First-principles data

| Crystal | Case | Method | Remark | Binding energy relative to the free atom (positive = bound) [eV] |
|---|---|---|---|---|
| single Ru adatom on Si(100)-(2×1), with one OH and one H on each dimer, and every OH on the same side of the row | including any reaction with the surface | DFT-PBEsol | the same calculation in r2SCAN+rVV10 missed its lab check; an atom lies within the surface; it reacts with the surface, and a lower structure may well be missing | 6.43 |